SevenNet-0 (machine-learned potential) run on trigonal Ti2TaN3 [P-3m1], neutral Vac(Ta), 48-atom supercell, referenced to the pure elements finished: formation energy = 0.97 eV
TPSS run on cubic ScLiSn [F-43m], neutral Vac(Sn), 24-atom supercell, referenced to the pure elements (remark: doubtful: it includes the strain energy of another functional's geometry) finished: formation energy = 3.49 eV
vdW-DF-C09 run on rhombohedral YScAl2N4 [R-3m], neutral Vac(Sc), 32-atom supercell, referenced to the pure elements (remark: doubtful: it includes the strain energy of another functional's geometry) finished: formation energy = 9.81 eV
PBE+D3(BJ) run on trigonal Ga4Te3Se [P3m1], neutral Ga(Te) (site 2 of 3), 32-atom supercell, referenced to the pure elements finished: formation energy = 2.01 eV
DFT (PBEsol) run on tetragonal GeSi5N8 [I-4], neutral Vac(N) (next to 3 Si), 28-atom supercell, referenced to the pure elements finished: formation energy = 5.28 eV
DFT (PBEsol) run on fluorite CaF2, neutral Vac(F), 24-site supercell, μ_F at the F-rich limit (remark: doubtful: it includes the strain energy of another functional's geometry) finished: formation energy = 6.57 eV
rSCAN run on rhombohedral GaP [R-3m], neutral F(i), 28-site supercell, μ_P at the P-rich limit (remark: doubtful: it includes the strain energy of another functional's geometry) finished: formation energy = -1.94 eV
r2SCAN+D3(BJ)-ATM run on trigonal MgYAg [P31m], neutral Vac(Y), 27-atom supercell, referenced to the pure elements (remark: doubtful: it includes the strain energy of another functional's geometry) finished: formation energy = 2.65 eV
PET-MAD-S 1.6 (machine-learned potential) run on AlGaP2 [P-4m2], neutral P-on-Ga antisite, 32-atom cell, from the pure elements finished: formation energy = 2.43 eV
r2SCAN+D4 run on monoclinic BiSb3SeTe5 [Cm], neutral Bi(Sb) (site 3 of 3), 30-atom supercell, referenced to the pure elements (remark: doubtful: it includes the strain energy of another functional's geometry) finished: formation energy = -0.35 eV
DFT (PBEsol) run on MoTe2, neutral Mo vacancy in a sheet, 36-atom cell, Te-rich (remark: doubtful: it includes the strain energy of another functional's geometry) finished: formation energy = 3.41 eV
rVV10 run on trigonal GeBi2Sb2Te7 [P3m1], neutral Ge(Bi) (site 1 of 2), 36-atom supercell, referenced to the pure elements finished: formation energy = 0.56 eV